Simulation summary

crystal	space group	functional	plasma frequency ωp [eV]	vF,rms [×10⁵ m/s]	product of resistivity and mean free path [×10⁻¹⁶ Ω m²]	lowest Drude plasma frequency [eV]	maximum plasma energy ħω_p [eV]	resistivity scaling figure of merit ρλ for the best axis [×10⁻¹⁶ Ω m²]
tetragonal intermetallic Ti₄NbRh₅	P4/mmm	r2SCAN	3.89	3.70	14.4	2.35	4.47	11.2
tetragonal intermetallic La₅Ru₂Ir	I4/mcm	r2SCAN	2.62	2.87	22.5	2.48	2.90	18.9
tetragonal NSb₂Sr₄	I4/mmm	r²SCAN+rVV10	2.14	3.30	37.1	1.49	2.41	29.8
WFe6Al5	Cmmm	r2SCAN	2.32	2.23	21.4	1.78	2.93	13.2